{"compound": "CuBe5O6", "space_group": "P42/mmc", "method": "r2SCAN+U", "bulk modulus [GPa]": 215}
{"compound": "Ti3WC4", "space_group": "P63mc", "method": "DFT (r2SCAN)", "bulk modulus [GPa]": 297}
{"compound": "Cu3PSeS3", "space_group": "Pmn21", "method": "r2SCAN+rVV10", "bulk modulus [GPa]": 87}
{"compound": "Hf3InB4Bi", "space_group": "P3m1", "method": "DFT (r2SCAN)", "bulk modulus [GPa]": 97}